Compound  Space group  System  Functional  Remark  E_surf [J/m²]
Ru6Pt  R-3m  (0001) surface, 15.4 Å film  r2SCAN+SOC  -  2.6
Al₂AuZr(010) surface  Cmcm  slab thickness = 15.3 Å  AM05  doubtful: it includes the strain energy of another functional's geometry  1.9
PdTa(110) surface  P4/mmm  slab thickness = 7.9 Å  HSE06  doubtful: it includes the strain energy of another functional's geometry  2.5
Mg3ZnAl3Ge2  P-62m  (10-10) surface, 5.8 Å film  r2SCAN-L  doubtful: it includes the strain energy of another functional's geometry  0.8
MoTa₂Ti₆(112̄0) surface  P3̄  slab thickness = 3.9 Å  PBEsol  -  2.2
RhIr₂(001) surface  I4₁/amd  slab thickness = 17.2 Å  HSE06  doubtful: it includes the strain energy of another functional's geometry  3.0
Ca2RhGeSn  C2/m  (010) surface, 6.6 Å film  r²SCAN  -  1.1
Bi₂MnMgS₄Cl₂(010) surface  C2/m  slab thickness = 3.8 Å  HSE06  not the ground state  0.2